Calculated properties

Li2Ni3F12 (space group Cmm2, #35), element: Li; DFT-r2SCAN; computed band gap with all the Li removed: 0.00 eV
LiRhGa2 (space group Fm-3m, #225); DFT-r2SCAN; computed band gap with all the Li removed: 0.00 eV